compound; system; method; remark; result
neutral Ni atom interacting with a neutral Cu atom in vacuum; lowest electronic state found, relative to the separated-atom limit; scalar-relativistic MP2; "not checked against measurements; less sure, as one determinant describes the pair poorly"; interatomic potential at 1.2 Å 29.75 eV
neutral Sr atom interacting with a neutral Xe atom in vacuum; lowest electronic state found, relative to the separated-atom limit; scalar-relativistic MP2; not checked against measurements; "interatomic potential at 1.5 Å 53.16 eV; interatomic potential at 1.6 Å 38.66 eV; interatomic potential at 1.8 Å 20.77 eV; interatomic potential at 2 Å 11.26 eV; interatomic potential at 2.2 Å 6.121 eV; interatomic potential at 2.4 Å 3.346 eV"
an isolated pair of neutral Cs and Bi atoms; lowest electronic state found, relative to the separate atoms; scalar-relativistic r2SCAN; not checked against measurements; "interatomic potential at 0.9 Å 630.5 eV; interatomic potential at 1 Å 405.7 eV; interatomic potential at 1.1 Å 266.8 eV"
neutral Ar atom interacting with a neutral Fe atom in vacuum; lowest electronic state found, relative to the separated-atom limit; scalar-relativistic Hartree-Fock; not checked against measurements; "interatomic potential at 1.1 Å 52.36 eV; interatomic potential at 1.2 Å 37.10 eV; interatomic potential at 1.3 Å 26.12 eV; interatomic potential at 1.4 Å 18.42 eV; interatomic potential at 1.5 Å 13.11 eV; interatomic potential at 1.6 Å 9.451 eV"
neutral Ag atom interacting with a neutral Cd atom in vacuum; lowest electronic state found, relative to the separated-atom limit; scalar-relativistic r2SCAN; not checked against measurements; "interatomic potential at 0.35 Å 8727.4 eV; interatomic potential at 0.4 Å 6008.5 eV; interatomic potential at 0.45 Å 4331.5 eV; interatomic potential at 0.5 Å 3219.9 eV; interatomic potential at 0.6 Å 1838.5 eV; interatomic potential at 0.7 Å 1050.3 eV"
neutral Ge atom interacting with a neutral Xe atom in vacuum; lowest electronic state found, relative to the separated-atom limit; scalar-relativistic Hartree-Fock; not checked against measurements; "interatomic potential at 1.3 Å 65.62 eV; interatomic potential at 1.4 Å 46.27 eV; interatomic potential at 1.5 Å 32.74 eV; interatomic potential at 1.6 Å 23.21 eV; interatomic potential at 1.8 Å 11.71 eV; interatomic potential at 2 Å 5.974 eV"
neutral Be atom interacting with a neutral P atom in vacuum; lowest electronic state found, relative to the separated-atom limit; scalar-relativistic Hartree-Fock; not checked against measurements; "interatomic potential at 1.3 Å 7.527 eV; interatomic potential at 1.4 Å 4.803 eV; interatomic potential at 1.5 Å 2.753 eV; interatomic potential at 1.6 Å 1.235 eV; interatomic potential at 1.8 Å -0.503 eV"
neutral Sr atom interacting with a neutral Hf atom in vacuum; lowest electronic state found, relative to the separated-atom limit; scalar-relativistic ωB97M-V; not checked against measurements; "interatomic potential at 0.8 Å 567.9 eV; interatomic potential at 0.9 Å 353.4 eV; interatomic potential at 1 Å 225.3 eV"
an isolated pair of neutral Zn and Bi atoms; lowest electronic state found, relative to the separate atoms; scalar-relativistic ωB97M-V; "not checked against measurements; lacks spin-orbit coupling, which matters here"; "interatomic potential at 1.8 Å 6.349 eV; interatomic potential at 2 Å 2.532 eV; interatomic potential at 2.2 Å 0.937 eV; interatomic potential at 2.4 Å 0.366 eV; interatomic potential at 2.6 Å -0.008 eV; interatomic potential at 2.8 Å -0.129 eV"
neutral Ca atom interacting with a neutral Te atom in vacuum; lowest electronic state found, relative to the separated-atom limit; scalar-relativistic ωB97M-V; not checked against measurements; "interatomic potential at 0.25 Å 10674.3 eV; interatomic potential at 0.3 Å 6973.0 eV; interatomic potential at 0.35 Å 4704.0 eV; interatomic potential at 0.4 Å 3306.1 eV; interatomic potential at 0.45 Å 2406.7 eV; interatomic potential at 0.5 Å 1805.2 eV"
neutral Cr atom interacting with a neutral Lu atom in vacuum; lowest electronic state found, relative to the separated-atom limit; scalar-relativistic MP2; not checked against measurements; "interatomic potential at 0.35 Å 6282.3 eV; interatomic potential at 0.4 Å 4254.8 eV; interatomic potential at 0.45 Å 2942.7 eV; interatomic potential at 0.5 Å 2089.1 eV; interatomic potential at 0.6 Å 1121.1 eV; interatomic potential at 0.7 Å 623.8 eV"
neutral Mg atom interacting with a neutral Rh atom in vacuum; lowest electronic state found, relative to the separated-atom limit; scalar-relativistic CCSD(T); not checked against measurements; "interatomic potential at 0.5 Å 1042.4 eV; interatomic potential at 0.6 Å 588.1 eV; interatomic potential at 0.7 Å 355.2 eV; interatomic potential at 0.8 Å 222.8 eV; interatomic potential at 0.9 Å 142.0 eV; interatomic potential at 1 Å 90.06 eV"
neutral Ga atom interacting with a neutral Ag atom in vacuum; lowest electronic state found, relative to the separated-atom limit; scalar-relativistic MP2; not checked against measurements; "interatomic potential at 0.7 Å 664.7 eV; interatomic potential at 0.8 Å 407.3 eV; interatomic potential at 0.9 Å 256.9 eV; interatomic potential at 1 Å 163.7 eV; interatomic potential at 1.1 Å 102.4 eV; interatomic potential at 1.2 Å 63.59 eV"
neutral He atom interacting with a neutral Sr atom in vacuum; lowest electronic state found, relative to the separated-atom limit; scalar-relativistic Hartree-Fock; not checked against measurements; "interatomic potential at 0.07 Å 9117.5 eV; interatomic potential at 0.1 Å 5344.0 eV; interatomic potential at 0.125 Å 3715.9 eV; interatomic potential at 0.15 Å 2697.3 eV; interatomic potential at 0.2 Å 1557.8 eV; interatomic potential at 0.25 Å 994.3 eV"
neutral Rh atom interacting with a neutral Tl atom in vacuum; lowest electronic state found, relative to the separated-atom limit; scalar-relativistic MP2; "not checked against measurements; lacks spin-orbit coupling, which matters here"; "interatomic potential at 2.2 Å -1.565 eV; interatomic potential at 2.4 Å -2.269 eV"
neutral Mn atom interacting with a neutral Ni atom in vacuum; lowest electronic state found, relative to the separated-atom limit; scalar-relativistic LDA; not checked against measurements; "interatomic potential at 1.2 Å 20.11 eV; interatomic potential at 1.3 Å 10.81 eV; interatomic potential at 1.4 Å 4.932 eV; interatomic potential at 1.5 Å 1.257 eV; interatomic potential at 1.6 Å -0.962 eV; interatomic potential at 1.8 Å -2.976 eV"
neutral Fe atom interacting with a neutral Sr atom in vacuum; lowest electronic state found, relative to the separated-atom limit; scalar-relativistic PBE0; not checked against measurements; "interatomic potential at 0.6 Å 905.5 eV; interatomic potential at 0.7 Å 528.7 eV; interatomic potential at 0.8 Å 300.7 eV; interatomic potential at 0.9 Å 174.5 eV; interatomic potential at 1 Å 104.7 eV; interatomic potential at 1.1 Å 64.34 eV"
neutral Ne atom interacting with a neutral Lu atom in vacuum; lowest electronic state found, relative to the separated-atom limit; scalar-relativistic Hartree-Fock; not checked against measurements; "interatomic potential at 2 Å 1.512 eV; interatomic potential at 2.2 Å 0.896 eV; interatomic potential at 2.4 Å 0.603 eV; interatomic potential at 2.6 Å 0.401 eV; interatomic potential at 2.8 Å 0.264 eV; interatomic potential at 3 Å 0.171 eV"
an isolated pair of neutral Li and Be atoms; lowest electronic state found, relative to the separate atoms; scalar-relativistic LDA; not checked against measurements; "interatomic potential at 1.2 Å 5.276 eV; interatomic potential at 1.3 Å 3.931 eV; interatomic potential at 1.4 Å 2.835 eV; interatomic potential at 1.5 Å 1.966 eV; interatomic potential at 1.6 Å 1.297 eV; interatomic potential at 1.8 Å 0.438 eV"
neutral Cr atom interacting with a neutral Ba atom in vacuum; lowest electronic state found, relative to the separated-atom limit; scalar-relativistic MP2; "not checked against measurements; less sure, as one determinant describes the pair poorly"; interatomic potential at 1.8 Å 5.487 eV
neutral Pd atom interacting with a neutral W atom in vacuum; lowest electronic state found, relative to the separated-atom limit; scalar-relativistic MP2; "not checked against measurements; lacks spin-orbit coupling, which matters here; less sure, as one determinant describes the pair poorly"; interatomic potential at 2.2 Å -1.968 eV
neutral Zn atom interacting with a neutral In atom in vacuum; lowest electronic state found, relative to the separated-atom limit; scalar-relativistic Hartree-Fock; not checked against measurements; "interatomic potential at 1.3 Å 44.01 eV; interatomic potential at 1.4 Å 28.93 eV; interatomic potential at 1.5 Å 19.38 eV; interatomic potential at 1.6 Å 13.21 eV; interatomic potential at 1.8 Å 6.503 eV; interatomic potential at 2 Å 3.273 eV"
neutral Be atom interacting with a neutral Mn atom in vacuum; lowest electronic state found, relative to the separated-atom limit; scalar-relativistic LDA; not checked against measurements; "interatomic potential at 0.1 Å 7323.5 eV; interatomic potential at 0.125 Å 5138.1 eV; interatomic potential at 0.15 Å 3782.3 eV; interatomic potential at 0.2 Å 2217.2 eV; interatomic potential at 0.25 Å 1380.2 eV; interatomic potential at 0.3 Å 900.0 eV"
neutral K atom interacting with a neutral Nb atom in vacuum; lowest electronic state found, relative to the separated-atom limit; scalar-relativistic MP2; "not checked against measurements; less sure, as one determinant describes the pair poorly"; "interatomic potential at 2 Å 2.552 eV; interatomic potential at 2.2 Å 1.166 eV; interatomic potential at 2.4 Å 0.376 eV; interatomic potential at 2.6 Å -0.026 eV"